PtAl2 (platinum dialuminide) in Fm-3m, #225, Ga-for-Al substitution (Ga_Al)
functional: RPBE on r2SCAN geometries
remark: not checked against measurements
defect formation energy of dissolved Ga, chemical potentials fixed by bulk Ga and bulk Al: 0.44 eV

TiSi2 (titanium disilicide) in Fddd, #70, Ca-for-Si substitution (Ca_Si), rich limits from the elemental reference phases or the onset of spontaneous vacancy formation, neglecting secondary compound phases
functional: r²SCAN
remark: not checked against measurements
defect formation energy of dissolved Ca, Ti-rich chemical potentials, bulk Ca reference: 2.24 eV
defect formation energy of dissolved Ca, Si-rich chemical potentials, bulk Ca reference: 3.03 eV

Mo3Si in Pm-3n, Cl trapped at a vacancy of Mo, Cl next to 6 Mo and 3 Si, including the vacancy's formation, Cl taken from Cl2 gas, removed Mo referred to the pure element
functional: r2SCAN+rVV10 on rescaled r2SCAN geometries
remark: not checked against measurements
solution energy without ZPE correction: 3.89 eV
E_sol incl. r2SCAN ZPE: 3.92 eV

Pd2Si (palladium silicide) in P-62m, #189, Pt interstitial (Pt_i)
functional: r²SCAN
remark: not checked against measurements; it pushes an atom of Pd off its site
Pt defect formation energy (reference: elemental bulk Pt): 0.10 eV

Ni2Si (dinickel silicide) in Pnma, #62, Ir-for-Ni substitution (Ir_Ni), lowest-energy inequivalent site
functional: optB86b-vdW on r2SCAN geometries
remark: not checked against measurements
defect formation energy of dissolved Ir, chemical potentials fixed by bulk Ir and bulk Ni: 0.08 eV

OsAl in Pm-3m, Sb on Al's site
functional: PBEsol on r2SCAN geometries
remark: not checked against measurements
defect formation energy of dissolved Sb, chemical potentials fixed by bulk Sb and bulk Al: 1.67 eV

CoSi2 (cobalt disilicide) in Fm-3m, #225, Fe-for-Si substitution (Fe_Si)
functional: RPBE on r2SCAN geometries
remark: not checked against measurements
defect formation energy of dissolved Fe, chemical potentials fixed by bulk Fe and bulk Si: 0.82 eV

MoP (molybdenum phosphide) in P-6m2, #187, Mn-for-Mo substitution (Mn_Mo), rich limits from the elemental reference phases or the onset of spontaneous vacancy formation, neglecting secondary compound phases
functional: r²SCAN
remark: not checked against measurements
defect formation energy of dissolved Mn, Mo-rich chemical potentials, bulk Mn reference: 0.90 eV
defect formation energy of dissolved Mn, P-rich chemical potentials, bulk Mn reference: -0.51 eV

Au in Fm-3m, interstitial F, most stable site, F next to 4 Au, F taken from HF with release of H2
functional: r²SCAN
remark: not checked against measurements
solution energy without ZPE correction: 2.62 eV
dissolution energy including zero-point vibrational energy: 2.56 eV

single La impurity atom in glassy SiOₓ with x = 1.75, q = 0, average of the lowest-energy sites of the cells
functional: PBEsol on r2SCAN geometries
remark: not checked against measurements; the glass is a bond-switching model
solution energy with respect to elemental bulk La: 0.47 eV
dissolution energy with respect to a free La atom: -4.27 eV

MoN (molybdenum mononitride) in Pnma, #62, V_Mo–S complex, S at Mo vacancy, 5 Mo and 4 N neighbours, host N displaced off lattice sites, vacancy formation included, S from H2S releasing H2, elemental Mo reference
functional: r2SCAN+rVV10 on rescaled r2SCAN geometries
remark: not checked against measurements; the defect's cell may have distorted, which slightly raises its energy
solution energy without ZPE correction: 3.88 eV
E_sol incl. r2SCAN ZPE: 3.81 eV

ScAl in Pm-3m, #221, Co-for-Sc substitution (Co_Sc)
functional: optB86b-vdW on r2SCAN geometries
remark: not checked against measurements; may not be converged with the cell's size
defect formation energy of dissolved Co, chemical potentials fixed by bulk Co and bulk Sc: 0.86 eV

HfAl2O5 with an amorphous structure, one N2 molecule, most favorable site in one cell, center to nearest glass atom 2.13 Å before insertion, shortest contact after insertion 2.20 Å for N–Al
functional: rev-vdW-DF2 on r2SCAN+rVV10 geometries
remark: not checked against measurements; a learned potential made the glass; bonds of the glass change; for the intact gas, which may also react with the glass
E_sol (vs. free gas, < 0 if bound): 1.95 eV

NbC (niobium monocarbide) in Fm-3m, #225, Rh-for-Nb substitution (Rh_Nb), rich limits from the elemental reference phases or the onset of spontaneous vacancy formation, neglecting secondary compound phases
functional: optB86b-vdW on r2SCAN geometries
remark: not checked against measurements
defect formation energy of dissolved Rh, Nb-rich chemical potentials, bulk Rh reference: 2.45 eV
defect formation energy of dissolved Rh, C-rich chemical potentials, bulk Rh reference: 2.32 eV

Ta4N5 in I4/m, #87, Ca interstitial (Ca_i)
functional: PBEsol on r2SCAN geometries
remark: not checked against measurements
Ca defect formation energy (reference: elemental bulk Ca): -0.01 eV

IrO2 (iridium oxide) in P4_2/mnm, #136, In interstitial (In_i)
functional: PBEsol on r2SCAN geometries
remark: not checked against measurements
In defect formation energy (reference: elemental bulk In): 4.73 eV

NbN (niobium nitride) in P-6m2, #187, In-for-Nb substitution (In_Nb)
functional: RPBE on r2SCAN geometries
remark: not checked against measurements
defect formation energy of dissolved In, chemical potentials fixed by bulk In and bulk Nb: 5.01 eV

Ti2AlN in P6_3/mmc, #194, Ga-for-Al substitution (Ga_Al)
functional: RPBE on r2SCAN geometries
remark: not checked against measurements
defect formation energy of dissolved Ga, chemical potentials fixed by bulk Ga and bulk Al: -0.09 eV

Ta2AlC in P6_3/mmc, #194, V_C–B complex, B uptake from B2H6 with H2 evolution, at a site bordered by 6 Ta, counting the cost of creating the vacancy by moving one C to its elemental phase
functional: r²SCAN
remark: not checked against measurements
solution energy without ZPE correction: 0.25 eV
dissolution energy including zero-point vibrational energy: -0.06 eV

RuTi in Pm-3m, #221, Sb-for-Ti substitution (Sb_Ti), rich limits from the elemental reference phases or the onset of spontaneous vacancy formation, neglecting secondary compound phases
functional: PBEsol on r2SCAN geometries
remark: not checked against measurements
defect formation energy of dissolved Sb, Ru-rich chemical potentials, bulk Sb reference: -0.47 eV
defect formation energy of dissolved Sb, Ti-rich chemical potentials, bulk Sb reference: 1.04 eV

interstitial Ru in amorphous Sc2O3, charge q = +2, EF − E_VBM = Eg/2, mean of the per-cell minimum-energy sites
functional: DD-PBE0 on r2SCAN geometries
remark: not checked against measurements; a learned potential made the glass; the glass settled further in some cells
dissolution energy with respect to a free Ru atom: -3.29 eV

Os (osmium) in P6_3/mmc, #194, substitutional Ni atom (Ni_Os)
functional: optB86b-vdW on r2SCAN geometries
remark: not checked against measurements
Ni defect formation energy (reference: elemental bulk Ni): 0.64 eV

Nb2N (diniobium nitride) in P-31m, #162, In-for-Nb substitution (In_Nb), rich limits from the elemental reference phases or the onset of spontaneous vacancy formation, neglecting secondary compound phases
functional: optB86b-vdW on r2SCAN geometries
remark: not checked against measurements
defect formation energy of dissolved In, Nb-rich chemical potentials, bulk In reference: 3.01 eV
defect formation energy of dissolved In, N-rich chemical potentials, bulk In reference: 1.43 eV

Sc2O3 with an amorphous structure, one triplet O2 molecule, most favorable site in one cell, center to nearest glass atom 2.32 Å before insertion, shortest contact after insertion 2.38 Å for O–Sc
functional: rev-vdW-DF2 on r2SCAN+rVV10 geometries
remark: not checked against measurements; a learned potential made the glass; the search can miss sites where the gas takes an electron or reacts; the gas is partly an ion, which semilocal DFT favours; some of the gas's spin passes to the glass
E_sol (vs. free gas, < 0 if bound): 0.57 eV

interstitial In in amorphous La2Si2O7, charge q = +2, EF − E_VBM = Eg/2, mean of the per-cell minimum-energy sites
functional: r2SCAN+rVV10 on r2SCAN geometries
remark: not checked against measurements; a learned potential made the glass
solution energy with respect to elemental bulk In: 0.68 eV
dissolution energy with respect to a free In atom: -1.97 eV

an extra Ge atom in amorphous Zr2Al2O7, charge 0, mean over cells' lowest sites
functional: r2SCAN+rVV10 on r2SCAN geometries
remark: not checked against measurements; a learned potential made the glass
solution energy with respect to elemental bulk Ge: 2.87 eV
dissolution energy with respect to a free Ge atom: -1.18 eV

interstitial Tl in amorphous Al2O3, charge q = +1, EF − E_VBM = Eg/2, mean of the per-cell minimum-energy sites
functional: HSE06 on r2SCAN geometries
remark: not checked against measurements; a learned potential made the glass; the glass settled further in some cells
dissolution energy with respect to a free Tl atom: -1.04 eV

Ti3SiC2 (titanium silicon carbide) in P6_3/mmc, #194, Mo-for-Ti substitution (Mo_Ti), lowest-energy inequivalent site
functional: r²SCAN
remark: not checked against measurements
defect formation energy of dissolved Mo, chemical potentials fixed by bulk Mo and bulk Ti: 1.23 eV

interstitial In in amorphous Cu50Zr50, initially placed in the largest voids and relaxed, averaged over sites
functional: PBEsol on r2SCAN geometries
remark: not checked against measurements; a learned potential made the glass
solution energy with respect to elemental bulk In: 0.21 eV

amorphous Si40O70 cell representing SiOₓ at x = 1.75, one N2 molecule, most favorable site in one cell, center to nearest glass atom 3.17 Å before insertion, shortest contact after insertion 3.17 Å for N–O
functional: PBE0-D3(BJ) on r2SCAN+rVV10 geometries
remark: not checked against measurements; the glass is a bond-switching model
E_sol (vs. free gas, < 0 if bound): -0.30 eV

extra tungsten atom in CH2-bridged organosilicate glass (SiCOH) with a CH2 bridge fraction of 0.25, charge q = +2, EF − E_VBM = Eg/2, mean of the per-cell minimum-energy sites
functional: DD-PBE0 on r2SCAN geometries
remark: not checked against measurements; the glass is a bond-switching model; this method may prefer other sites
dissolution energy with respect to a free W atom: -0.50 eV

V2AlC in P63/mmc, Re on V's site
functional: RPBE on r2SCAN geometries
remark: not checked against measurements
defect formation energy of dissolved Re, chemical potentials fixed by bulk Re and bulk V: 0.92 eV